Computed values

Pb2SeBr2 (space group R-3m); r2SCAN+rVV10; distance to the next valence band: 0.89 eV
Rb3LaBi2S6 (rubidium lanthanum bismuth sulfide) (space group C2/m); r2SCAN+rVV10; distance to the next valence band: 0.17 eV
CoTiTaO6 (cobalt titanium tantalum oxide) (space group P4_2nm); r2SCAN+U; distance to the next valence band: 0.00 eV
fluoro-tremolite Mg5Ca2Si8O22F2; DFT-r2SCAN; distance to the next valence band: 0.05 eV
BaPrCuTe3 (space group Cmcm); r2SCAN+rVV10; distance to the next valence band: 0.00 eV
C7H12N2O2 (space group P-1); r2SCAN+rVV10; distance to the next valence band: 0.10 eV
K3Bi3TiS8 (potassium bismuth titanium sulfide) (space group R-3m); r2SCAN+rVV10; distance to the next valence band: 0.02 eV
PdCuSbS3 (space group P2_12_12_1); DFT-r2SCAN; distance to the next valence band: 0.00 eV
Fr2RbYF6 (francium rubidium yttrium fluoride) (space group Fm-3m); DFT-r2SCAN; distance to the next valence band: 0.00 eV
Rb3Mg2PaSe6 (rubidium magnesium protactinium selenide) (space group C2/m); r2SCAN+rVV10; distance to the next valence band: 0.17 eV
C12H8Ag2N4 (space group C2/c); r2SCAN+rVV10; distance to the next valence band: 0.06 eV
Na3NdTm2Te6 (space group C2/m); r2SCAN+rVV10; distance to the next valence band: 0.00 eV
Sc2TiO5 (scandium titanium oxide) (space group Cmc2_1); DFT-r2SCAN; distance to the next valence band: 0.10 eV
RbY2InSe4 (rubidium yttrium indium selenide) (space group P-6m2); r2SCAN+rVV10; distance to the next valence band: 0.78 eV
Rb2BaPb2S4 (rubidium barium lead sulfide) (space group C2/m); r2SCAN+rVV10; distance to the next valence band: 0.56 eV
BaPdO2 (barium palladium oxide) (space group Cmcm); DFT-r2SCAN; distance to the next valence band: 0.52 eV